Calculated properties

(2×1) Si(100) with Cl on every dimer atom, one each, etch step (*Si)SiCl3 + HCl(g) → *SiH + SiCl4(g) (HCl breaking the last Si-Si back bond; once the site has reacted with 2 HCl), 1.18 nm² cell / r2SCAN+rVV10 (remark: this method missed its lab check on barriers; a higher saddle may lie on the way; a lower path may exist; includes the strain of a crowded layer; other bonds change too) / activation energy from the adsorbed state: 1.73 eV / ΔETS (relative to the separated reactants): 1.56 eV / reverse activation barrier relative to the adsorbed products: 3.51 eV / effective barrier including desorption, defined as the largest rise from any state to a later state: 1.73 eV
amorphous SiO2 with an OH coverage of 4.1 nm⁻², etch step (*O)2Si(OH)2 + HF(g) + H2O(g) → (*O)2SiF(OH) + H2O(g) + H2O(g) (HF replacing OH, with H2O as the proton's relay), at a site where one Si atom starts bonded to O at 1.60, O at 1.63, O at 1.64, O at 1.64 Å, 1.45 nm² cell / r2SCAN+rVV10 (remark: this method missed its lab check on barriers; one patch of a glass that a learned potential made; one site of one small amorphous model; the surface is metastable, as it has a lower form) / activation energy from the adsorbed state: 0.58 eV / ΔETS (relative to the separated reactants): -0.83 eV / reverse activation barrier relative to the adsorbed products: 0.35 eV / effective barrier including desorption, defined as the largest rise from any state to a later state: 1.18 eV
Si(001)-(2×1):H surface, apart from the reacting sites, reaction Cl* + H* → HCl(g) (recombinative desorption) at the two atoms of one dimer (Si-Cl and Ge-H), 2.36 nm² cell / RPBE//r2SCAN+rVV10 (remark: r2SCAN+rVV10 missed its lab check on barriers; no saddle was found) / reaction barrier: 2.05 eV